Simulation summary

Si3Ge (space group P-4m2) in which Sb replaces 1.04% of the Si atoms (3.8×10²⁰ cm⁻³), ordered alloy, neutral dopant supercell, mm2 site bonded to 2 Si and 2 Ge, cell not relaxed after doping (undoped r2SCAN lattice) by r2SCAN (remark: not checked against measurements; another form is close in energy, and other methods may prefer it) → SOC-induced change in E_F − E_CBM (undoped host, rigid-band approximation, same electron concentration) -0.001 eV
Rh(MeCp)(chd) adsorbed on Rh(111) precovered with 7.6 O per nm², 1.57 nm² cell, chd: 1,3-cyclohexadiene by RPBE//rev-vdW-DF2 (remark: the same calculation in rev-vdW-DF2 missed its lab check on clean surfaces; includes a transfer of charge that depends on the cell, and is probably overstated; the layer has a lower arrangement that the search missed; the search may have missed a lower arrangement of the layer; it binds differently on the clean surface) → E_ads − E_ads(clean surface), positive if weaker -0.42 eV
amorphous Ga-Zn-O with Ga:Zn = 5:1, O atom (bonded to 3 Ga; 3.91 Å from the defect) at interstitial H (charge -1; as a hydroxyl; nearest metals Ga at 2.3 Å, Ga at 2.4 Å, Ga at 2.6 Å, Ga at 2.7 Å and Zn at 3.1 Å) by HSE06 on r2SCAN geometries (remark: such values missed their lab check; a learned potential made the glass; metals trap two of the electrons) → ¹⁷O quadrupolar coupling constant C_Q 5.07 MHz
gaseous Te(OEt)2, name: diethoxotellurium by binary-encounter-Bethe (BEB) theory on Hartree-Fock orbitals with an ωB97M-V threshold (remark: this method missed its lab check) → maximum total electron-impact ionization cross section 18.0 Å²
amorphous InGaZnO4 surface model (OH coverage = 6.9 nm⁻²), loss peak (mostly the symmetric C-H stretch of CH2 bonded to C and Zn) in the infrared difference spectrum (after less before, reacting groups only, field normal to the surface, 20 cm-1 line width) of the step O-H* + O-ZnEt* → (O)2Zn* + C2H6 (earlier: ZnEt2 binds at O-H and loses Et as C2H6), computational cell 1.2 nm² in area by r2SCAN+rVV10 (remark: such values missed their lab check in r2SCAN+rVV10; one small patch, and a learned potential made the glass; the product may have lower forms) → harmonic frequency ω 3018 cm^-1
La2O3 with an amorphous structure, reaction La-O + H2 → La-H + H-O of one molecule with one La-O bond, d(La–O) = 2.31 Å, chosen as typical, attacked LaO_5 site, leaving O coordinated by 4 La (98°, 103°, 124° to the bond), clean host, no molecule yet by r2SCAN+rVV10 (remark: a learned potential made the glass) → q_Bader(attacked La) 2.01 e, partial charge (Bader) on the leaving O -1.38 e
the reaction SiI2N(CH3)2* → SiIN(CH3)2* + I* on Si-terminated Mo5Si3(110) by RPBE//rev-vdW-DF2 → activation barrier relative to the adsorbed reactant 0.09 eV
amorphous silicon oxyfluoride (SiOF) whose F atomic fraction is 7% (represented by Si36F8O68), reaction Si-O + H2S → Si-SH + H-O of one molecule with one Si-O bond, attack at the Si of one SiO4 unit, 1.62 Å bond taken as typical, leaving O shared by 2 Si with a bridging angle of 142° by rev-vdW-DF2 on r2SCAN+rVV10 geometries (remark: barely checked against measurements; the glass is a bond-switching model; probably about 0.2 eV too low, to judge by coupled cluster on molecules) → reaction barrier measured from the free molecule and the empty glass 2.09 eV, ΔE‡ relative to the molecule's lowest minimum beside the bond 2.53 eV